Computed values

ordered GeSe$_{0.5}$S$_{0.5}$ (R3m, no. 160) was studied in r²SCAN+rVV10, where its K$_0$ equals 40 GPa.

Within r²SCAN+rVV10, KNa3InGa3BiSb15 (Pm) is found to have a ρ of 5.44 g/cm^3 and an energy above the convex hull of competing phases of 12 meV per atom.